Simulation summary

When Fe on Hf's site in free-standing monolayer 1T-HfSe2 is calculated with HSE06 (remark: a carrier spreads over the cell; such sites, shapes and spins missed their lab check), the distance from the Fe atom to its nearest neighbour, Se (charge 0) is 2.63 Å and the Bader charge of the Fe atom (charge 0) is 1.24 e.